Calculated properties

Task: estimate the r2SCAN meta-GGA result for an O atom (bonded to 4 In; to 3 In without the defect; 2.60 Å from the defect) at an O vacancy holding one H (charge -1; as H on metal; the missing O was bonded to 2 In and 1 Ga; nearest metals Ga at 1.6 Å, In at 1.9 Å, In at 2.4 Å, In at 3.1 Å and Ga at 3.1 Å) in non-crystalline In-Ga oxide of metal composition In:Ga = 2:1 (remark: not checked against measurements; a learned potential made the glass; metals trap two of the electrons, and in HSE06 such forms are almost never as stable as charge +1; without the cell's charged background, about 0.2 eV higher per unit of positive charge; with the core hole its sign may differ).
Answer: initial-state O 1s binding-energy shift (relative to its element's mean in the defect-free film) -0.51 eV and initial-state O 1s binding-energy shift (relative to the same atom without the defect) -0.21 eV

Task: estimate the RPBE + harmonic transition-state theory on rescaled r2SCAN geometries and vibrations result for H migration by the interstitial mechanism in NiSi2 (space group Fm-3m) (no tunneling) (remark: not checked against measurements; most of the impurity would be trapped at vacancies, so a measured diffusivity would be lower; reaching this path from the most stable site may cost more).
Answer: log10 of the diffusivity in m²/s (100 °C) -7.7, log10 of the diffusivity in m²/s (400 °C) -7.6, log10 of the diffusivity in m²/s (800 °C) -7.5, activation energy of diffusion (Arrhenius slope at 400 °C) 0.02 eV and log10 of the diffusion prefactor D0 in m²/s (400 °C) -7.4

Task: estimate the PBEsol on r2SCAN geometries result for one Sr atom incorporated in the a-SiC:H network with 42% H (charge state 0, averaged over cells) (remark: not checked against measurements; the glass is a bond-switching model; a lower path may be missing; charge or spin leaves the guest in some cells).
Answer: barrier to migrate 10 Å from its lowest site 2.62 eV

Task: estimate the r2SCAN meta-GGA result for SiGe (F-43m) with Zn on 3.12% of the Ge sites (7.3×10²⁰ cm⁻³) (ordered alloy, periodic array of neutral dopants, at the undoped r2SCAN lattice) (remark: not checked against measurements).
Answer: mean linear lattice strain if the cell were freed -0.017 %, linear lattice strain per dopant density -0.23 Å³ and calculated change in the band gap from the dopants' lattice strain alone -0.001 eV

Task: estimate the RPBE//rev-vdW-DF2 result for the reaction SiH2Cl2* → SiHCl2* + H* on Si-terminated CoSi2(111) precovered with 1.3 iPr-amd per nm² (1.49 nm² cell, iPr-amd: N,N'-diisopropylacetamidinate).
Answer: reverse activation barrier from the separately adsorbed products 1.80 eV and energy of the transition state relative to the gas-phase reactant 1.94 eV

Task: estimate the r2SCAN+rVV10 result for Na+Y co-substituted ZnO in the zinc blende structure (cation site fractions: Na 8.33%, Y 8.33%) (relaxed lattice parameters and positions (zero stress), one Zn40Na4Y4O48 SQS, no configurational averaging).
Answer: effective coordination number of O 3.8 and mean bond length of O 1.990 Å

Task: estimate the r2SCAN meta-GGA result for the (11-26)[1-100] symmetric tilt grain boundary of hcp Hf (remark: this method missed its lab check; a lower structure may exist).
Answer: grain boundary energy 0.883 J/m² and excess volume per area 0.19 Å

Task: estimate the LAK on r2SCAN geometries result for a Zn atom (bonded to 4 O; 3.47 Å from the defect) at an O vacancy with one H 4.3 Å away (charge +1; as H on metal; the missing O was bonded to 3 Ga and 1 Zn; the metals nearest to the vacant site are Ga at 2.1 Å, Zn at 2.2 Å, Ga at 2.4 Å, Ga at 2.5 Å and Ga at 3.1 Å) in low-density amorphous structure of InGaZnO4 at 5.53 grams per cubic centimetre (remark: such values missed their lab check; a learned potential made the glass; the structure isn't a minimum in HSE06; the sign means little, as η is near 1).
Answer: quadrupole coupling C_Q of ⁶⁷Zn -18.9 MHz

Q: What does transition-state theory on HSE06-D3(BJ)//r2SCAN+rVV10 give for the etch step CH3Cl(g) → CH3 (on 1 O) + Cl (on 2 Zr) (CH3Cl breaking its C-Cl bond) on clean monoclinic ZrO2(001) surface (A = 1.07 nm² per surface cell) (remark: not checked against measurements; the surface is metastable, as it has a lower form)?
A: The log10 of the rate of crossing the barrier in s⁻¹ (from the gas at 1 Torr, per free site, 250 °C) is -8.8, the log10 of the rate of crossing the barrier in s⁻¹ (from the gas at 1 Torr, per free site, 600 °C) is -4.3, the log10 of the rate constant of crossing the barrier in s⁻¹ (from the adsorbed state, 25 °C) is -19.7, the log10 of the rate constant of crossing the barrier in s⁻¹ (from the adsorbed state, 250 °C) is -5.8 and the log10 of the rate constant of crossing the barrier in s⁻¹ (from the adsorbed state, 600 °C) is 1.7.

Task: estimate the r2SCAN meta-GGA result for magnesium-site gold (Au(Mg)) in ordered Mg0.125Zn0.875Se (space group F-43m) (atomically ordered alloy).
Answer: distance from the Au atom to its nearest neighbour, Se (charge +1) 2.54 Å, displacement of the Au atom from the lattice site (charge +1) 0.11 Å, distance from the Au atom to its nearest neighbour, Se (charge 0) 2.55 Å, displacement of the Au atom from the lattice site (charge 0) 0.07 Å, distance from the Au atom to its nearest neighbour, Se (charge -1) 2.54 Å and displacement of the Au atom from the lattice site (charge -1) 0.09 Å

Task: estimate the r2SCAN meta-GGA result for B migration by the interstitial mechanism in V2AlC (space group P63/mmc) (at the highest saddle for diffusion in three dimensions, B next to 2 C and 2 V).
Answer: shortest B-C distance 1.49 Å, shortest B-V distance 1.86 Å, distance of B from the nearest ideal V site 1.40 Å and length of B's hop 1.81 Å

Q: What does RPBE//rev-vdW-DF2 give for AlH(CH3)2(ads) → Al(CH3)2(ads) + H(ads) on RuAl(100) (Al termination, O precoverage 16.7 nm⁻²) (lateral cell area: 1.07 nm²) (remark: the surface itself rearranges; the layer rearranges into a lower form than its reference; an adsorbed state may be short-lived; the layer has a lower arrangement that the search missed; only an estimate, as no saddle converged)?
A: The reverse activation barrier from the separately adsorbed products is 1.73 eV.

Q: What does ωB97X-D3(BJ) give for the gas-phase ligand exchange InHF2 + BH3 → InH2F + BH2F?
A: The reaction entropy at 298 K and 1 bar is 8.0 J/(mol K) and the zero-point contribution to the reaction enthalpy is 0.9 kJ/mol.

Q: What does HISS give for C_O near the a-HfO2/a-InGaZnO4 interface (0.9 angstroms inside the InGaZnO4 (amorphous) from interface 1) (remark: one site in one model; one charge is only metastable; the glass itself may hold the carrier; includes a wider rearrangement of the stack; the same calculation in HSE06 missed its lab check)?
A: The transition level above valence band of amorphous InGaZnO4 (+4/+2) is 4.07 eV and the transition level above valence band of amorphous InGaZnO4 (+2/0) is 4.14 eV.

Task: estimate the r2SCAN meta-GGA result for layered hexagonal (held flat) AlN with Mg on 12.5% of the cation sites and Zr on 12.5% of the cation sites, with the dopants filling whole columns along c (stress-free, Al36Mg6Zr6N48 cell) (remark: not checked against measurements).
Answer: energy relative to the wurtzite phase 163.1 meV per formula unit

Q: What does RPBE ΔSCF on r2SCAN+rVV10 geometries give for a surface Co atom (bonded to 9 Co, and to S of the adsorbate; 0.1 Å above the adsorbate-free surface's top heavy atom; one of 2 alike) beside intact adsorbed H2S on clean Co(0001) (1.19 nm⁻² coverage) (remark: at best metastable, as a reacted form is lower; about the mean of a spin-split line)?
A: The core-level Co 2p3/2 binding-energy shift (relative to the substrate's own line) is -0.12 eV.

Q: What does HSE06 on r2SCAN geometries give for an O atom (bonded to 3 In and 1 Zn; 3.65 Å from the defect) at an O vacancy holding two H (charge +2; as one H on metal and a hydroxyl; the missing O was bonded to 2 In and 1 Ga; nearest metals Ga at 1.8 Å, In at 2.0 Å, In at 2.3 Å, In at 3.2 Å and In at 3.5 Å) in amorphous In-Ga-Zn oxide (In:Ga:Zn = 10:1:1) (remark: such values missed their lab check; a learned potential made the glass)?
A: The quadrupole coupling C_Q of ¹⁷O is -3.43 MHz.

Q: What does PBE0-D3(BJ)/SMD//B3LYP-D4 give for the wet-etch step in which HF in water breaks the Si-Ge bond of the SiGe cluster model Si(GeH3)(OH)2-GeH3 (no extra explicit H2O, [etchant] = 1 M, direct route, no adduct) (remark: this method missed its lab check)?
A: The Gibbs energy of the reactant complex relative to the separated reactants (25 °C) is 1.9 kJ/mol, the Gibbs energy of the transition state relative to the separated reactants (Si-F forms, Si-Ge breaks and H transfer, 25 °C) is 153.3 kJ/mol and the Gibbs energy of the product complex relative to the separated reactants (25 °C) is -104.6 kJ/mol.

Task: estimate the rev-vdW-DF2 result for an ordered monolayer of the carboxylic acid C7HF5O2 (R-COOH → RCOO* + ½ H2, R = pentafluorophenyl) on clean TiN(100) (3.2 molecules/nm², 2 per cell) (remark: not checked against measurements).
Answer: reaction energy per molecule (from the uncoated surface and the gas, negative if favourable) -2.66 eV, reaction energy per area (from the uncoated surface and the gas, negative if favourable) -8.5 eV/nm² and work function of the uncoated surface 3.18 eV

Task: estimate the r2SCAN meta-GGA result for an extra B atom in amorphous W2N (in one cell, at the highest saddle of the easiest endless path, with nearby atoms W 2.05, W 2.12, W 2.14, W 2.17, W 2.21 Å away) (remark: a learned potential made the glass).
Answer: Bader charge of B -0.94 e, rough partial volume of B 8.1 Å³ and largest displacement of a host atom (one of W) 0.41 Å

Q: What does HSE06 hybrid DFT give for C on O's site next to Sn on Ga's site in beta-Ga2O3 (space group C2/m) (charge 0, spin 1/2, on the Ga site with 6 O at a mean 2.00 Å and the O site with 3 Ga at a mean 1.87 Å, about Cs symmetry, nucleus: Sn with 1 C at 2.01 Å and 5 O at 2.05 to 2.18 Å, part of the defect, 2.01 Å from the atom with the most spin) (remark: this charge is never the stable one; the isotropic part lacks core polarization)?
A: The principal ¹¹⁹Sn hyperfine value (smallest in size) is 655 MHz, the principal ¹¹⁹Sn hyperfine value (middle in size) is 712 MHz and the principal ¹¹⁹Sn hyperfine value (largest in size) is 726 MHz.

Task: estimate the r2SCAN meta-GGA result for (10-10) cleavage with Pd replacing Ta atoms at the fracture plane in TaN (space group P-6m2) (WC-type structure, 2.95 Pd per nm² or 1 per 4 primitive cells of the plane, neutral cell, cut between atomic planes 1.70 Å apart, with N outermost on one side and Ta on the other, with Pd in the crystal before cleaving) (remark: r2SCAN probably overstates the clean faces' magnetism).
Answer: Bader charge of Pd -0.01 e, shortest Pd-N distance 2.379 Å and expansion normal to the sheet 0.04 Å

Q: What does HSE06-D3//r2SCAN+rVV10 give for HBr adsorbed on H-terminated diamond(111) (one H per surface C) (coverage 1.14 × 10¹⁴ cm⁻², molecular state) (remark: not checked against measurements)?
A: The adsorption energy (negative if bound) is -0.19 eV.

Q: What does rev-vdW-DF2 give for the reaction MoF6* + SiCl3* → MoF5* + SiCl3F* on Si-terminated Mo5Si3(110) (remark: this method puts whole depositions too far uphill)?
A: The reaction energy (each species adsorbed separately) is -0.71 eV.

Q: What does PBEsol ΔSCF on r2SCAN+rVV10 geometries give for a Hf atom (in C8H25HfN4; bonded to 4 N, and to 2 O of the surface) of reacted Hf(NMe2)4 (split into C6H18HfN3 (on O) and C2H7N (with H from the slab, with no bond to the surface)) on GaN(10-10) slab with each top Ga terminated by a single OH and each top N by a single H (1.01 nm⁻² coverage) (remark: not checked against measurements; other products may be lower; less sure for a transition metal in a compound)?
A: The core-level Hf 4f7/2 binding-energy shift (relative to Hf bonded to 4 N in gaseous Hf(NMe2)4) is -0.53 eV.

Task: estimate the r2SCAN ΔSCF on r2SCAN+rVV10 geometries result for an O atom (bonded to H and C, and to La of the surface; donating an H bond to O) of intact adsorbed acetylacetone (enol) on hydroxylated (0001) surface of hexagonal La2O3 with 10.0 OH groups per nm² (0.83 nm⁻² coverage) (remark: its lab check passed, but had no case like this; one of several forms of this termination; the surface is metastable, as it has a lower form; at best metastable, as a reacted form is lower; a bond of the surface opens; a little less sure, as it converged slowly).
Answer: core-level O 1s binding energy (from the vacuum level of the adsorbate-free surface, calibrated to one measured line) 535.63 eV

Q: What does r2SCAN-D4/SMD//B3LYP-D4 give for Si–Sn bond oxidation in SiF3-SnH3 (SiGeSn model cluster) by aqueous HO2⁻ (microsolvated by 3 additional H2O, c(etchant) = 1 mol/L, oxidation in multiple steps) (remark: this method missed its lab check)?
A: The Gibbs energy of the seventh transition state relative to the separated reactants (Sn-O forms, Si-Sn breaks, O-O breaks and 3 H transfers, 25 °C) is -58.2 kJ/mol.

Q: What does r2SCAN-D4/SMD//B3LYP-D4 give for the Si–Si oxidation reaction between the HO2⁻ anion and the Si(SiH3)F2–SiH3 molecular cluster model of silicon in water (microsolvated by 2 additional H2O, c(etchant) = 1 mol/L, oxidation in multiple steps) (remark: this method missed its lab check; in ωB97M-V/SMD it lies below a neighboring minimum, so is no barrier from that side)?
A: The Gibbs energy of the first transition state relative to the separated reactants (Si-O forms, 25 °C) is 18.1 kJ/mol.

Task: estimate the r2SCAN+rVV10 on rescaled r2SCAN geometries result for interstitial chlorine (Cl(i)) in TaB2 (space group P6/mmm) (Cl absorbed from Cl2 gas into its preferred site, coordinated to 1 B) (remark: not checked against measurements; the real crystal is probably full of vacancies, unlike this ideal one; the small cell strains the interstitial, raising its energy).
Answer: solution energy (without zero-point energy) 11.04 eV and solution energy (with zero-point energy from r2SCAN) 11.11 eV

Task: estimate the LAK on r2SCAN geometries result for a Ga atom (bonded to 5 O at 1.87 to 1.98 Å) in non-crystalline Ga-Zn oxide of metal composition Ga:Zn = 2:1 (pristine structure from quench run 7) (remark: such values missed their lab check; a learned potential made the glass).
Answer: quadrupole coupling C_Q of ⁷¹Ga -6.9 MHz

Q: What does PBEsol ΔSCF on HSE06 geometries give for an O atom (bonded to 4 Hf at 2.14 to 2.27 Å; 2.4 Å from the defect's centre; 5.1 Å into the monoclinic HfO2 from the interface) at an O vacancy (charge 0; 5.9 Å into the monoclinic HfO2 from the interface) in a stack of monoclinic-phase (001) HfO2 on top of a-SiO2 (remark: atoms' shifts narrowly missed their lab check; one small model of the interface)?
A: The core-level O 1s binding-energy shift (relative to the mean line inside the monoclinic HfO2 without the defect) is 0.37 eV, the initial-state part of the O 1s shift (relative to the mean line inside the monoclinic HfO2 without the defect) is 0.45 eV and the final-state (screening) part of the O 1s shift (relative to the mean line inside the monoclinic HfO2 without the defect) is -0.08 eV.

Q: What does rev-vdW-DF2 on r2SCAN+rVV10 geometries give for one Sc atom on free-standing monolayer 1T-PtS2 with two S vacancies, one in each face and as close as they can be (remark: the same calculation in r2SCAN+rVV10 missed its lab check; the empty opening is metastable; a lower state that displaces an atom of the sheet isn't counted)?
A: The binding energy (at its deepest site, against the free atom, positive if bound) is 6.61 eV and the energy relative to an adatom on the pristine sheet (at its deepest site) is -2.27 eV.